- GaNi2La (R-3m, rhombohedral): r²SCAN La 5d electron count per atom (filled states) 2.2, occupied La 5d band center relative to the Fermi level -2.47 eV, La 4f electron count per atom (filled states) 0.2, occupied La 4f band center relative to the Fermi level -1.76 eV, Ni 3d electron count per atom (filled states) 8.9, occupied Ni 3d band center relative to the Fermi level -1.97 eV
- SnNiCu2Se4 (C2, monoclinic): r²SCAN Cu 3d electron count per atom (filled states) 9.7, occupied Cu 3d band center relative to the Fermi level -2.30 eV, Ni 3d electron count per atom (filled states) 8.6, occupied Ni 3d band center relative to the Fermi level -2.66 eV, Sn 5s electron count per atom (filled states) 1.4, occupied Sn 5s band center relative to the Fermi level -8.35 eV